First-principles data

## KSeO4 (P-1), +2.25% uniaxial strain along [100], other dimensions held
DSH results
calculated direct gap E_g,dir: 9.160 eV

## Sc5GaN6 (C2/m), +3% biaxial strain in the (001) plane, other dimensions held
MS1 results
calculated direct gap E_g,dir: 1.734 eV

## FrNa2LiCu2P2 (C2/m)
r2SCAN meta-GGA results
calculated direct gap E_g,dir: 0.911 eV

## Cd3Y2O6 (R3m)
HSE06 hybrid DFT results
calculated direct gap E_g,dir: 2.387 eV

## C8H18N2Te4 (C2/m), at 2 GPa
DD-RSH-CAM results
calculated direct gap E_g,dir: 1.357 eV

## Ga2CS (I-42d), on the lattice of Al2CS
HSE06 hybrid DFT results
calculated direct gap E_g,dir: 2.473 eV
direction-averaged hole mass m_h (harmonic mean): 0.357 m_0

## CsCdIrCl6 (P312)
HSEsol results
calculated direct gap E_g,dir: 3.888 eV

## Li2CdSiS4 (I-42m)
r2SCAN meta-GGA results
calculated direct gap E_g,dir: 3.343 eV
measured: Li2CdSiS4 (orthorhombic, Pmn21): band gap 3.76 eV

## cubic titanium(IV) oxide (Fm-3m)
DFT-LDA results
calculated direct gap E_g,dir: 1.727 eV
measured: TiO2 (anatase, I41/amd): smallest direct gap 3.5 eV

## RbPbBi (P6_3mc), on the lattice of RbSnBi
B3PW91 results
calculated direct gap E_g,dir: 0.797 eV

## Sr2Ti3O8 (C2/m)
GW (G0W0 from PBEsol) results
calculated direct gap E_g,dir: 5.069 eV

## Ba2CdSeO6 (Fm-3m), on the lattice of Ba2MgSeO6
GW (G0W0 from r2SCAN) results
calculated direct gap E_g,dir: 2.447 eV
median ħω of optical transitions: 11.28 eV

## 8H-SiC (P63mc), +5.4% shear strain between [11-20] and [1-100]
CAM-B3LYP results
calculated direct gap E_g,dir: 6.968 eV
median ħω of optical transitions: 12.04 eV
measured: unstrained SiC (cubic, F-43m): smallest direct gap 6.0 eV (300 K)

## CH4N2Te (Pnma)
PBE0 results
calculated direct gap E_g,dir: 4.393 eV

## K6ZnCdH10 (I-42m), +1% biaxial strain in the (001) plane
DFT (PBEsol) results
calculated direct gap E_g,dir: 3.488 eV

## corundum-type In2O3 (R-3c), -1.5% uniaxial strain along [1-100]
EV93 results
calculated direct gap E_g,dir: 1.694 eV
measured: unstrained In2O3 (cubic, Ia-3): band gap 2.8 eV (direct)

## Ca4PbSeI2 (P2/m)
rSCAN results
calculated direct gap E_g,dir: 0.156 eV

## Ga5AlP4As2 (Cm)
HSE06 hybrid DFT results
calculated direct gap E_g,dir: 2.196 eV

## chalcopyrite magnesium germanium diphosphide
DFT (PBEsol) results
calculated direct gap E_g,dir: 1.302 eV
measured: MgGeP2 (sphalerite, F-43m): band gap 2.0 eV

## SrBiO3 (P21/c), +1.5% biaxial strain in the (010) plane
HSE06 hybrid DFT results
calculated direct gap E_g,dir: 2.048 eV
median ħω of optical transitions: 5.575 eV

## MgAgAlSe3 (Cm), -3% uniaxial strain along [010]
HSE06 hybrid DFT results
calculated direct gap E_g,dir: 1.905 eV
direction-averaged hole mass m_h (harmonic mean): 0.834 m_0
strain energy E_s: 4.199 meV per atom
uniaxial tensile stress (negative in compression): -1.782 GPa

## Rb3SbF6 (R3), +2% biaxial strain in the (0001) plane
HSE06 hybrid DFT results
calculated direct gap E_g,dir: 5.775 eV
strain energy E_s: 2.484 meV per atom
average in-plane stress (σ_xx + σ_yy)/2 (tensile > 0): 1.038 GPa

## YLuGe2O7 (C2)
HSE06 hybrid DFT results
calculated direct gap E_g,dir: 5.749 eV

## magnesium methanide (Fm-3m), -2.25% biaxial strain in the (001) plane
r2SCAN meta-GGA results
calculated direct gap E_g,dir: 2.257 eV